Computed values

Task: estimate the scalar-relativistic ωB97M-V result for a single gas-phase pair of neutral Mo and Cd atoms (state: lowest found, energy reference: free atoms) (remark: not checked against measurements).
Answer: interaction energy (0.35 Å apart) 8080.7 eV, interaction energy (0.4 Å apart) 5549.3 eV, interaction energy (0.45 Å apart) 3946.7 eV, interaction energy (0.5 Å apart) 2907.5 eV, interaction energy (0.6 Å apart) 1671.6 eV and interaction energy (0.7 Å apart) 982.5 eV

Task: estimate the scalar-relativistic PBE0 result for a single gas-phase pair of neutral O and I atoms (state: lowest found, energy reference: free atoms) (remark: not checked against measurements).
Answer: interaction energy (1.8 Å apart) -2.490 eV